DFT results

| Compound | Theory | Length of the new tungsten–hydrogen bond in the first reaction product [Å] | Mayer bond order (MBO) of the newly formed W–H bond in the first product | Hirshfeld charge of W in the first product [e] | Length of the newly formed B–F bond in the second product [Å] | Second-product Mayer bond order for the newly created B–F bond | Charge on the boron centre in the second product by Hirshfeld partitioning [e] |
|---|---|---|---|---|---|---|---|
| WH2(O)F2 + BH3 → WH3(O)F + BH2F (gas-phase ligand exchange) | ωB97X-D3(BJ) | 1.69 | 0.96 | 0.67 | 1.32 | 1.21 | 0.26 |